Simulation summary

| Compound | Space group | System | Method | Remark | Surface energy [J/m2] |
|---|---|---|---|---|---|
| cubic AuCdSb(110) surface | F-43m, no. 216 | - | r²SCAN | - | 0.6 |
| monoclinic Na2SbBr5(010) surface | C2, no. 5 | - | r²SCAN+rVV10 | - | 0.2 |
| Sc5O7 | C2/m | (20-3) surface | r²SCAN | - | 1.3 |
| tetragonal Ba24MnSn7O40(110) surface | I-4, no. 82 | - | r²SCAN | - | 0.7 |
| monoclinic Bi3InSn2Se8(001) surface | C2/m, no. 12 | - | r²SCAN+rVV10 | may be polar | 0.4 |
| KCaBr3 | Pnma | (111) surface | r²SCAN+rVV10 | - | 0.4 |
| orthorhombic Sr2Bi2S5(100) surface | Pnma, no. 62 | - | r²SCAN | - | 0.2 |
| orthorhombic Ti3GaC(021) surface | Cmcm, no. 63 | - | GGA-PBEsol | - | 2.4 |
| rhombohedral ErTi2Fe9(10-14) surface | R-3m, no. 166 | - | r²SCAN | - | 2.5 |
| orthorhombic Cu3PSe4(010) surface | Pmn2_1, no. 31 | - | r²SCAN | - | 0.2 |
| Ba(BrO3)2 | C2/c | (001) surface | r²SCAN | - | 0.3 |
| tetragonal HgGeSb2(114) surface | I-42d, no. 122 | - | r²SCAN+rVV10 | - | 0.6 |